{"formula": "Cd5BeS3Te3", "sg": "Cm", "case": "-2.4% biaxial strain in the (001) plane", "xc": "HSE06 hybrid DFT", "calculated Eg^dir [eV]": 1.598}